Simulation summary

When tetragonal Ca3Cu2FeO6 in P4/mmm ((001) plane strained biaxially by +0.5%) is calculated with DFT (PBEsol), the net moment is 0.3 μB per atom.